DFT results

Mg3VRh4 intermetallic (#123) | DFT (PBEsol) | volume: 14 Å^3/atom
Au2 Bi1 Rb4 Sb1 (#38), Au-site Cd, site fraction 1/8 | vdW-DF-C09 (remark: doubtful) | net μ_spin per cell: 0.244 Bohr magnetons | maximum local spin moment: 0.048 Bohr magnetons
YScIr intermetallic (#62), (001)-oriented surface, 4.3-Å-thick slab | HSEsol | work function φ: 2.8 eV
Sb1 Si1 V1(100) surface (#129), 3.5-Å-thick slab | DFT (PBEsol) (remark: doubtful) | density of states within about 0.2 eV of the Fermi energy: 0.675 states/eV per atom
chalcopyrite AgGaSe2 (I-42d), Sn substituting for Ga, 1 in 8 | TASK | calculated width of the largest electronic gap close to EF: 0.806 eV | calculated gap between the highest occupied and lowest unoccupied levels: 0.000 eV [lab value: undoped AgGaSe2 (I-42d): band gap = 1.83 eV]
niobium platinum silicide Nb2PtSi2 (#127), neutral Si vacancy defect, 30 atoms per supercell | rev-vdW-DF2 | density of states within about 0.4 eV of the Fermi energy: 0.571 states/eV per atom
ZrMnPt2 intermetallic (#119), (100)-oriented surface, 5.9-Å-thick slab | PET-OMat-S (machine-learned potential) | surface formation energy: 1.9 J m⁻²
magnesium gold nitride Mg3AuN (#221), N-site Se, site fraction 1/8 | DFT-LDA (remark: doubtful: it includes the strain energy of another functional's geometry) | substitution energy E_sub: 3.0 eV
Mn2Fe5Co (P-6m2), (11-20) surface, 4.9 Å film | DFT (PBEsol) (remark: doubtful: the cells may differ in a second way, such as a distortion that only some of them made, so their differences needn't come from the stated change) | average distance from each atom to its closest neighbor: 2.324 Å | height difference between the highest and lowest nuclei in the film: 4.477 Å | shortest nearest-neighbor distance: 2.275 Å
GaAl4PAs4 (Imm2), (010) surface, 10.0 Å film | HSE06 hybrid DFT | average distance from each atom to its closest neighbor: 2.409 Å | height difference between the highest and lowest nuclei in the film: 8.351 Å | shortest nearest-neighbor distance: 2.400 Å
rubidium zinc iodide RbZnI3 (#12), (001)-oriented surface, 11.7-Å-thick slab | SevenNet-0+D3(BJ) (machine-learned potential) | surface formation energy: 0.1 J m⁻²
RhPdZnAl intermetallic (#99), (110)-oriented surface, 10.7-Å-thick slab | DFT (PBEsol) | surface formation energy: 1.7 J m⁻²